DFT results

Task: estimate the PBEsol, with HSE06's band energies result for 1T-SnSe2 [P-3m1].
Answer: μ(m*_DOS/m_0)^(3/2) for electrons 130 cm²/(V s) and mobility of electrons along the unique axis c of a uniaxial crystal 72 cm²/(V s)

Q: What does PBEsol, with HSE06's band energies give for BaZrN2 [P4/nmm]?
A: The μ(m*_DOS/m_0)^(3/2) for electrons is 87 cm²/(V s), the weighted hole mobility μ(m*_DOS/m_e)^(3/2) is 33 cm²/(V s), the μ_p in the basal plane of a uniaxial (tetragonal, trigonal or hexagonal) crystal is 52 cm²/(V s), the mobility of electrons along the unique axis c of a uniaxial crystal is 0.0 cm²/(V s) and the ambipolar carrier mobility is 54 cm²/(V s).